Computed values

Sc- and V-codoped o-ZrO$_{2}$ (Pca2₁), Sc at 6.25% and V at 6.25% of the cation sublattice, stress-free, one quasi-random Zr28Sc2V2O64 cell, single domain, axis 1 the long one and 3 along the polarization as counted from fluorite | r2SCAN+rVV10 | frozen-ion piezoelectric stress coefficient e33 0.59 C/m² | internal-strain contribution to the piezoelectric constant e33 -2.83 C/m² | clamped-ion elastic stiffness C33 431 GPa
zinc-blende GeSi in F-43m, Br on Ge's site, ordered model, charge +1, no free-carrier scattering, 1e20 defects/cm³ | r2SCAN + T-matrix and Boltzmann transport (remark: this method missed its lab check on dopants that give free carriers; rough, as its electronic state depends on the k-points; the real, disordered material conducts heat much less well; rough, as an atom is too loosely held to be harmonic) | κ$_{L}$ (300 K, boundary MFP 20 nm) 7.09 W/m-K | κ$_{L}$ (300 K, boundary MFP 100 nm) 12.7 W/m-K | κ$_{L}$ (300 K, boundary MFP 1000 nm) 19.3 W/m-K
cluster of 6 Nb atoms on a WSe$_{2}$ monolayer, lowest form found, unreacted with the surface | r2SCAN+rVV10 (remark: this method missed its lab check) | energy per atom to break the cluster up completely into isolated adatoms on the surface 2.58 eV | E$_{form}$ per atom (vs. bulk metal) 2.49 eV | per-atom atomization energy of the supported cluster, to free atoms and the bare surface 4.26 eV | E$_{frag}$ (4 + 2 atoms, fragments adsorbed) 5.25 eV | E$_{frag}$ (3 + 3 atoms, fragments adsorbed) 5.13 eV
free-standing (-111) slab of monoclinic (P21/c) Hf$_{0.5}$Zr$_{0.5}$O$_{2}$ with 6 cation layers, Hf and Zr in alternate planes, bare, doped with 1 Si for Hf per 44 Å² cell, dopants in the middle layers | one-shot HSE06 on r2SCAN+rVV10 orbitals and geometries (remark: not checked against measurements) | solution energy with α-cristobalite consumed and monoclinic HfO$_{2}$ released 2.218 eV per Si
amorphous indium gallium zinc oxide with an atomic ratio of In:Ga:Zn = 3:1:1, O atom (bonded to 2 In and 1 Zn; 3.16 Å from the defect) at interstitial H (charge +1; as a hydroxyl; nearest metals In at 2.4 Å, In at 2.5 Å, In at 2.6 Å, Ga at 3.1 Å and In at 3.1 Å) | DFT-r2SCAN (remark: such values missed their lab check; a learned potential made the glass) | oxygen-17 quadrupolar coupling C_Q 4.23 MHz | η$_{Q}$ 0.54
Co/Si-terminated B20 CoSi(100) with a flat, clean surface, cut with its top layer 0.87 Å above the next (Co/Si) layer, primitive surface cell | DFT-r2SCAN (remark: not checked against measurements; leaves out conduction by topological surface states) | probability of electron reflection into another band 0.38
an isolated pair of neutral Ga and Ru atoms, lowest electronic state found, relative to the separate atoms | scalar-relativistic LDA (remark: not checked against measurements) | interaction energy at a separation of 0.7 Å 606.8 eV | interaction energy at a separation of 0.8 Å 360.9 eV | interaction energy at a separation of 0.9 Å 223.0 eV | interaction energy at a separation of 1 Å 139.4 eV | interaction energy at a separation of 1.1 Å 87.17 eV | interaction energy at a separation of 1.2 Å 54.23 eV
the gas-phase reaction HfCl4 + Si(OH)(OSiH3)3 → Hf(OSi(OSiH3)3)Cl3 + HCl, second reactant: a molecular model of a lone silanol; surface modeled: silica | PBE0-D3(BJ)//ωB97X-D3(BJ) (remark: not checked against measurements) | ΔH of reaction at 298 K -10.7 kJ/mol
amorphous InGaZnO4 of low density (4.75 g/cm³), O atom (neighbours Ga at 1.81 Å (which has 4 O), Zn at 1.98 Å (4 O), In at 2.14 Å (5 O); 3.23 Å from the defect) at an O vacancy holding one H (charge -1; as H on metal; the missing O was bonded to 2 In and 1 Ga; nearest metals Ga at 1.6 Å, In at 2.3 Å, Ga at 3.3 Å, In at 3.6 Å and In at 3.7 Å) | LAK on r2SCAN geometries (remark: such values missed their lab check; a learned potential made the glass; metals trap two of the electrons, and in HSE06 such forms are almost never as stable as charge +1; the sign means little, as η is near 1) | oxygen-17 quadrupolar coupling C_Q 4.34 MHz | η$_{Q}$ 0.98
α-Al2O3 in R-3c, Pt on Al's site, charge +1, no free-carrier scattering, 1e20 defects/cm³, averaged over directions | PBEsol (partly with r2SCAN force constants) + T-matrix and Boltzmann transport (remark: the same calculation in r2SCAN missed its lab check on dopants that give free carriers; the defect's scattering is probably a little low) | κ$_{L}$ (300 K, boundary MFP 20 nm) 10.2 W/m-K | κ$_{L}$ (300 K, boundary MFP 100 nm) 14.8 W/m-K | κ$_{L}$ (300 K, boundary MFP 1000 nm) 20.1 W/m-K
zinc monoxide, copper replacing zinc neighboring lithium replacing zinc, in its lowest form at each charge | DFT-HSE06 (remark: not checked against measurements) | Fermi level above E$_{V}$ at which the stable charge state changes between 0 and -1, for a hydrostatic volume change of -1.5% 0.696 eV | Fermi level above E$_{V}$ at which the stable charge state changes between 0 and -1, for a hydrostatic volume change of +1.5% 0.700 eV | (0/-1) charge transition level above the VBM at -2% biaxial strain in the (001) plane 0.690 eV | (0/-1) charge transition level above the VBM at +2% biaxial strain in the (001) plane 0.711 eV | thermodynamic transition level (0/-1) relative to the valence band maximum, uniaxial stress along [100] giving -1% strain, energetically preferred orientation 0.693 eV | thermodynamic transition level (0/-1) relative to the valence band maximum, uniaxial stress along [100] giving +1% strain, energetically preferred orientation 0.693 eV
near-interfacial nitrogen vacancy in the Al$_{2}$O$_{3}$/Al$_{0.25}$Ga$_{0.75}$N(0001) system, 1.5 Å into the Al0.25Ga0.75N from interface 1, the Ga face, (0001), of Al0.25Ga0.75N against Al2O3, at a site bonded to 1 Al + 3 Ga | DFT-HSE06 (remark: one site in one model; the defect moves or rebonds away from this site) | net spin moment of the cell at charge +1 0.00 μB | shortest distance between neighboring atoms across the vacancy, Al-Ga, charge state +1 3.24 Å
one Li adatom on free-standing monolayer 1H-MoS$_{2}$ with one Mo replaced by Re | rev-vdW-DF2 on r2SCAN+rVV10 geometries (remark: not checked against measurements) | out-of-plane migration barrier through the layer from the landing site 3.39 eV
interstitial Sb impurity in hydrogenated silicon nitride dielectric (amorphous SiN:H, [H] = 20 at.%), charge -1, Fermi level at mid-gap, mean over cells' lowest sites | PBEsol on r2SCAN geometries (remark: not checked against measurements; the glass is a bond-switching model; the guest binds to a flaw of the glass in some cells) | dissolution energy relative to bulk Sb 1.69 eV | solution energy relative to an isolated Sb atom -1.41 eV
gaseous TeHBr, name: bromohydridotellurium | ωB97X-D3(BJ) | zero-point vibrational energy (ZPVE) 0.195 eV
Ti(C$_{2}$H$_{5}$)(CH$_{3}$)Cl$_{2}$ adsorbed on the (110) facet of Al$_{3}$Ti with Al as the terminating layer | rev-vdW-DF2 | C–C bond distance in the adsorbate 1.54 Å | r(Ti–Cl) within the adsorbate 2.46 Å